formula & symmetry & case & method & remark & surface energy [J/m²] \\
\hline
Al2AsSb(010) surface & R-3m & 9.5 Å thick & LDA & doubtful: it includes the strain energy of another functional's geometry & 0.83 \\
BaMgY2O5(100) surface & Immm & 5.6 Å thick & HSE12 & doubtful: it includes the strain energy of another functional's geometry & 1.39 \\
CoCr2Te4(001) surface & C2/m & 11.6 Å thick & HSE06 & doubtful: it includes the strain energy of another functional's geometry & 0.90 \\
Pt3AuSb8(0001) surface & R-3 & 11.3 Å thick & r2SCAN+SOC & doubtful: it includes the strain energy of another functional's geometry & 1.17 \\
AuCu3Sn4(10-10) surface & P-3m1 & 3.6 Å thick & r2SCAN & - & 0.64 \\
Ir3Ni(110) surface & Pmmm & 8.7 Å thick & PET-OMat-S (machine-learned potential) & - & 2.13 \\
CeNi2P2(100) surface & I4/mmm & 5.8 Å thick & PET-OMat-S (machine-learned potential) & - & 1.37 \\
ScZr3In3(0001) surface & P63/m & 7.3 Å thick & r2SCAN+rVV10 & - & 1.45 \\
Zr2InAl(100) surface & I-4m2 & 8.3 Å thick & r2SCAN+D3(BJ)-ATM & - & 1.85 \\
Ti2Co2NiSi4(11-20) surface & P-3m1 & 5.7 Å thick & HISS & doubtful: it includes the strain energy of another functional's geometry & 2.00 \\
AuSn5P4 & I4/mmm & (100) surface, 5.9 Å film & PET-MAD-S 1.6 (machine-learned potential) & doubtful: the cells may differ in a second way, such as a distortion that only some of them made, so their differences needn't come from the stated change & 0.70 \\
CsLiSnCl6(11-20) surface & P312 & 6.5 Å thick & PBEsol & - & 0.06 \\
Cu4Al3(11-20) surface & R3m & 4.1 Å thick & HISS & doubtful: it includes the strain energy of another functional's geometry & 1.31 \\
VMo2CrN4(11-20) surface & P3m1 & 6.9 Å thick & PBEsol & - & 2.89 \\
MgNiO3 & R-3 & (0001) surface, 9.0 Å film & HSE06 & - & 0.81 \\
PuCoC2(010) surface & Amm2 & 6.7 Å thick & PET-OMat-S (machine-learned potential) & - & 2.21 \\
HfTaSi(001) surface & I4/mmm & 7.2 Å thick & r2SCAN+rVV10 & doubtful: it includes the strain energy of another functional's geometry & 2.21 \\
Mg2Ag3In(11-20) surface & P-3m1 & 9.4 Å thick & HSE06 & doubtful: it includes the strain energy of another functional's geometry & 0.80 \\
Al5P4Sb(010) surface & Cm & 4.0 Å thick & HSE06 & - & 0.68 \\
LaRuPdSi2(100) surface & I-4m2 & 8.2 Å thick & PBEsol & - & 1.74 \\
CsSrBi(100) surface & P4/nmm & 11.4 Å thick & PBEsol & - & 0.36 \\
Mg3Rh2NiIn3 & P-62m & (10-10) surface, 6.5 Å film & GAM & doubtful: it includes the strain energy of another functional's geometry & 1.28 \\
Pd2Ni(010) surface & Immm & 9.2 Å thick & SOGGA & doubtful: it includes the strain energy of another functional's geometry & 2.22 \\
AgIn2Sn2 & I4mm & (100) surface, 13.0 Å film & HSE06 & doubtful: it includes the strain energy of another functional's geometry & 0.39 \\
YNiCu(100) surface & Pmma & 10.0 Å thick & r2SCAN & - & 1.53 \\
CaPdCuGa & R3m & (11-20) surface, 8.6 Å film & r2SCAN+SOC & doubtful: it includes the strain energy of another functional's geometry & 1.14 \\
La6AlSb2(10-10) surface & P-62m & 14.7 Å thick & PET-OMAD-S (machine-learned potential) & - & 0.64 \\
NbSn2(100) surface & I4/mmm & 7.3 Å thick & HSEsol & doubtful: it includes the strain energy of another functional's geometry & 1.63 \\
CoPdNi3 & Cm & (010) surface, 6.4 Å film & PET-OMat-S (machine-learned potential) & - & 2.09 \\
KIO2F2(100) surface & Pca21 & 8.3 Å thick & r2SCAN & - & 0.25 \\
NiAlS2 & I-42d & (110) surface, 5.5 Å film & LDA & doubtful: it includes the strain energy of another functional's geometry & 0.74 \\
Ca5LaN4(010) surface & C2/m & 5.4 Å thick & r2SCAN+SOC & doubtful: it includes the strain energy of another functional's geometry & 1.13 \\